First-principles data

## 53HfO2·47TiO2 glass
r²SCAN+rVV10 results
remark: a learned potential made the glass
ion-clamped dielectric constant: 4.93
total static dielectric constant: 23.7

## 31.9Ta2O5·51.9ZrO2·16.3La2O3 glass
r²SCAN+rVV10 results
remark: a learned potential made the glass
ion-clamped dielectric constant: 4.51
total static dielectric constant: 24.8

## (ZrO2)0.84(TiO2)0.16 glass
r²SCAN+rVV10 results
remark: a learned potential made the glass
ion-clamped dielectric constant: 4.84
total static dielectric constant: 25.5

## 39.9Nb2O5·60.1TiO2 glass
r²SCAN+rVV10 results
remark: a learned potential made the glass
ion-clamped dielectric constant: 4.91
total static dielectric constant: 26.3